Calculated properties

RPBE//rev-vdW-DF2 gives the elementary step cyclo[CCH(O)CH2CH2CHCHCH2CH2]* + O* -> cyclo[CCH(O)CH2CH2CCHCH2CH2]* + OH* on the Rh(100) surface a ΔE‡ from the separately adsorbed reactants of 1.23 eV. RPBE//rev-vdW-DF2 predicts that SiH4* + F* → SiH3* + HF* on Ir(211) (12.8 F/nm² precoverage) (periodic surface cell of 1.09 square nanometres) (remark: the layer rearranges into a higher form than its reference, and a lower one may exist; a pose with a barely broken bond is lower; an adsorbed state may be short-lived; it may split as it lands) has a ΔE‡ from the separately adsorbed reactants of 0.93 eV.